| compound | space group | method | reflectance (λ = 450 nm) [%] | reflectance (λ = 550 nm) [%] | reflectance (λ = 633 nm) [%] | reflectance (λ = 650 nm) [%] |
|---|---|---|---|---|---|---|
| LaPt₃ | No. 166 | r2SCAN | 56 | 58 | 61 | 61 |
| Co₆NiRh | No. 187 | r2SCAN | 68 | 70 | 68 | 68 |
| alpha-Bi₂Pd | - | r2SCAN | 65 | 65 | 65 | 65 |
| Pd₄Se | No. 114 | r2SCAN | 47 | 48 | 53 | 54 |
| Ni₂Sr₂Zn | No. 15 | r2SCAN | 47 | 53 | 57 | 57 |
| NiRhZn2 | P4/mmm | r2SCAN | 55 | 57 | 58 | 59 |
| BPd₆Y₂ | No. 166 | r2SCAN | 49 | 52 | 52 | 51 |
| InNTiZr | No. 164 | r2SCAN | 52 | 55 | 55 | 56 |
| PtRhSi₂Y | No. 129 | r2SCAN | 45 | 46 | 51 | 51 |
| La3Zn4Ge4 | C2/m | r2SCAN | 52 | 50 | 50 | 50 |
| Al₂Cu₂MgPd₂Ti | No. 115 | r2SCAN | 54 | 48 | 48 | 48 |
| CoGeTa₄ | No. 124 | r2SCAN | 52 | 53 | 53 | 53 |
| S₄Y₆Zn | No. 63 | r2SCAN | 33 | 50 | 59 | 59 |
| La2GaSi3 | Imm2 | r2SCAN | 46 | 49 | 52 | 52 |
| In₄Pd₄Sr₃ | No. 71 | r2SCAN | 42 | 53 | 63 | 65 |
| Ti6TaNb2 | Ibam | r2SCAN | 57 | 61 | 61 | 61 |